Computed values

| crystal | space group | method | remark | directionally averaged hole effective mass (harmonic mean) [m_e] |
|---|---|---|---|---|
| Cs2HgSiSe4 | I-42m | r²SCAN | doubtful | 0.873 |